Simulation summary

| formula | system | method | quadrupole coupling eQVzz/h of ⁶⁹Ga [MHz] | net spin on the atom (in its Voronoi cell) [electrons] |
|---|---|---|---|---|
| alpha-gallium mononitride | N_i defect, charge 0, spin 1/2, about Cs symmetry, nucleus: Ga with 4 N at 1.89 to 1.94 Å, 2.63 Å from the atom with the most spin, mean of 2 alike | PBEsol on HSE06 geometries | 24.6 | 0.034 |